Q: What does harmonic transition-state theory on optB88-vdW//rev-vdW-DF2 give for the reaction Ru(Me-amd)2(CO)2* → Ru(Me-amd)(CO)2* + Me-amd* on Ru(10-15) precovered with 23.6 B per nm² (1.69 nm² cell, Me-amd: N,N'-dimethylacetamidinate) (remark: the same calculation in rev-vdW-DF2 missed its lab check on clean surfaces' barriers; the search may have missed a lower arrangement of the layer; the barrier may be too low, as DFT didn't follow the whole path)?
A: The log10 k_fwd (s⁻¹) at 200 °C is -1.5, the log10 k_fwd (s⁻¹) at 300 °C is 1.0, the log10 k_fwd (s⁻¹) at 400 °C is 2.8, the base-10 logarithm of the per-site reverse rate constant in s⁻¹ at 300 °C and unit coverages is -31.7 and the log10 of the reaction probability per gas-surface collision at 300 °C is 0.0.

Task: estimate the harmonic transition-state theory on r²SCAN+rVV10//rev-vdW-DF2 result for the conversion of adsorbed Cp to adsorbed CHCHCHCHCH on Rh(100) (remark: the same calculation in rev-vdW-DF2 missed its lab check on barriers).
Answer: log10 k_fwd (s⁻¹) at 200 °C 2.1, log10 k_fwd (s⁻¹) at 300 °C 3.9, log10 k_fwd (s⁻¹) at 400 °C 5.2 and 300 °C reverse rate constant, log10(k/s⁻¹) 7.3